Computed values

Task: estimate the DD-RSH-CAM result for antifluorite K2O.
Answer: theoretical energy by which the lowest direct gap exceeds the band gap with the DD-RSH-CAM functional 0.50 eV

Q: What does DD-RSH-CAM give for S (P4/n)?
A: The theoretical energy by which the lowest direct gap exceeds the band gap with the DD-RSH-CAM functional is 0.03 eV.

Q: What does DD-RSH-CAM give for o'-P2O5 (Pnma)?
A: The theoretical energy by which the lowest direct gap exceeds the band gap with the DD-RSH-CAM functional is 0.00 eV.

Task: estimate the DD-RSH-CAM result for CrVO4-type AlPO4.
Answer: theoretical energy by which the lowest direct gap exceeds the band gap with the DD-RSH-CAM functional 0.10 eV

Q: What does DD-RSH-CAM with spin-orbit coupling give for Zn2Ti3O8 (P3)?
A: The theoretical energy by which the lowest direct gap exceeds the band gap with the DD-RSH-CAM functional is 0.14 eV.

Q: What does DD-RSH-CAM with spin-orbit coupling give for InVO4 (P21/c)?
A: The theoretical energy by which the lowest direct gap exceeds the band gap with the DD-RSH-CAM functional is 0.04 eV.

Task: estimate the DD-RSH-CAM with spin-orbit coupling result for LaMoN3 (R3c).
Answer: theoretical energy by which the lowest direct gap exceeds the band gap with the DD-RSH-CAM functional 0.38 eV

Task: estimate the DD-RSH-CAM with spin-orbit coupling result for YBeSiBO6 (P-1).
Answer: theoretical energy by which the lowest direct gap exceeds the band gap with the DD-RSH-CAM functional 0.03 eV